Simulation summary

When MgAs$_2$O$_6$ (P-31m) is calculated with GLLB-SC, the band gap calculated with the GLLB-SC functional is 5.91 eV.

When InSn2SbO8 (Immm) is calculated with GLLB-SC, the band gap calculated with the GLLB-SC functional is 2.78 eV.